DFT results

| compound | space group | method | equilibrium volume V_0 within the random phase approximation (RPA) [Å³ per atom] |
|---|---|---|---|
| InBiTe2 | #166 | the RPA on the volume (on r2SCAN's orbitals) | 33.24 |
| In2Ti2N | #166 | the RPA on the volume (on r2SCAN's orbitals) | 16.42 |